{"compound": "tetragonal CuIr₂La₅", "space_group": "I4/mcm", "method": "DFT (r2SCAN)", "ρλ product along the least favorable axis [×10⁻¹⁶ Ω m²]": 23.8, "degree of spin polarization of the current [%]": 4}
{"compound": "monoclinic CaNSr", "space_group": "C2/m", "method": "r2SCAN+rVV10", "ρλ product along the least favorable axis [×10⁻¹⁶ Ω m²]": 307}
{"compound": "MgNbPd6", "space_group": "P4/mmm", "method": "DFT (r2SCAN)", "ρλ product along the least favorable axis [×10⁻¹⁶ Ω m²]": 34.7}
{"compound": "monoclinic TaTi₃W", "space_group": "C2/m", "method": "DFT (r2SCAN)", "ρλ product along the least favorable axis [×10⁻¹⁶ Ω m²]": 15.3}
{"compound": "hexagonal Al₃FeRh₂Ti₃", "space_group": "P6̄2m", "method": "DFT (r2SCAN)", "ρλ product along the least favorable axis [×10⁻¹⁶ Ω m²]": 39.7}
{"compound": "tetragonal CuNi₃Sn₄Y₂", "space_group": "P4̄m2", "method": "DFT (r2SCAN)", "ρλ product along the least favorable axis [×10⁻¹⁶ Ω m²]": 18.9}
{"compound": "TiSbTe4", "space_group": "C2/m", "method": "r2SCAN+rVV10", "ρλ product along the least favorable axis [×10⁻¹⁶ Ω m²]": 38.7}
{"compound": "orthorhombic Pd₂RhSc₄", "space_group": "Cmmm", "method": "DFT (r2SCAN)", "ρλ product along the least favorable axis [×10⁻¹⁶ Ω m²]": 26.4}